{"compound": "MoCl5* → MoCl4* + Cl* on Mo(110) precovered with 5.3 Cl/nm²", "system": "surface cell area 1.12 nm²", "method": "r2SCAN+rVV10//rev-vdW-DF2", "remark": "this method puts whole depositions too far uphill; the layer rearranges into a higher form than its reference, and a lower one may exist; it may split as it lands", "reaction energy for separately adsorbed reactants and products [eV]": -1.15}
{"compound": "the reaction Ru(Me-amd)2(CO)* → Ru(Me-amd)(CO)* + Me-amd* on Ru(10-11)", "system": "Me-amd: N,N'-dimethylacetamidinate", "method": "optB88-vdW//rev-vdW-DF2", "remark": "this method puts whole depositions too far uphill; close to its periodic image, so may depend on the cell's size", "reaction energy for separately adsorbed reactants and products [eV]": -0.41}
{"compound": "dried amorphous SiO2, with strained, exposed Si and 1.4 free OH per nm²", "system": "reaction SiH4 → SiH3* + H*, 1.45 nm² cell", "method": "r2SCAN+rVV10", "remark": "not checked against measurements; one patch of a glass that a learned potential made; the slab has a lower form", "energy change of reaction from isolated reactants to adsorbed products [eV]": -1.47}